Relaxed structures from a DFT study of these cases:
- cleavage on the (10-10) plane of BN (P63/mmc); layered hexagonal structure
- the (10-10) surface of BN (P63/mmc); layered hexagonal structure, cut between atomic planes 1.44 Å apart, with B and N outermost on both sides

They can include metastable forms, forms that only their symmetry keeps from distorting, and reference structures, such as a clean host or a free molecule. Many lattices were held, and may come from another functional. Learned potentials proposed many of the starting structures, and made any amorphous part.

A slab (32 B and 32 N atoms), relaxed in r2SCAN+rVV10 with the first 16 atoms held:
64
Lattice="2.4991 0 0 0 13.0521 0 0 0 28.4" pbc="T T F"
N 1.249 1.631 12.742
B 1.249 4.894 12.742
N 1.249 8.157 12.742
B 1.249 11.42 12.742
B 2.499 1.631 13.464
N 2.499 4.894 13.464
B 2.499 8.157 13.464
N 2.499 11.42 13.464
N 2.499 1.631 14.906
B 2.499 4.894 14.906
N 2.499 8.157 14.906
B 2.499 11.42 14.906
B 1.249 1.631 15.628
N 1.249 4.894 15.628
B 1.249 8.157 15.628
N 1.249 11.42 15.628
N 1.249 5.79 5.993
B 1.249 7.257 6.029
N 2.499 7.989 6.116
B 2.499 5.07 6.164
N 2.499 3.72 6.715
B 2.499 9.268 6.813
B 1.249 3.209 7.25
N 1.249 9.864 7.26
N 1.249 2.348 8.429
B 1.249 10.698 8.458
N 1.249 7.278 8.772
B 1.249 5.849 8.907
B 2.499 2.117 9.123
N 2.499 11.038 9.114
N 2.499 5.185 9.214
B 2.499 7.75 9.319
N 2.499 1.77 10.547
B 2.499 11.314 10.544
B 2.499 4.831 10.607
N 2.499 8.35 10.616
B 1.249 1.707 11.28
N 1.249 4.785 11.319
B 1.249 8.323 11.328
N 1.249 11.392 11.282
B 1.249 11.254 17.042
N 1.249 1.741 17.051
B 1.249 4.819 17.09
N 1.249 8.186 17.088
B 2.499 1.695 17.763
N 2.499 4.755 17.823
B 2.499 8.264 17.826
N 2.499 11.228 17.754
B 2.499 11.827 19.051
N 2.499 1.341 19.156
B 2.499 4.409 19.247
N 2.499 8.54 19.256
B 1.249 0.677 19.463
N 1.249 12.3 19.598
N 1.249 4.178 19.942
B 1.249 8.88 19.912
B 1.249 3.316 21.12
N 1.249 9.714 21.11
B 2.499 10.31 21.557
N 2.499 2.805 21.655
B 2.499 1.456 22.206
N 2.499 11.589 22.254
B 1.249 12.32 22.341
N 1.249 0.735 22.377
